Computed values

- Ge1 O6 Sr2 Ti1 (Fm-3m): HSE06 calculated Eg (direct) 4.41 eV, calculated SOC-corrected band gap 4.39 eV
- B1 Be3 Li1 O5 (Pmn21): HSE06 calculated Eg (direct) 9.58 eV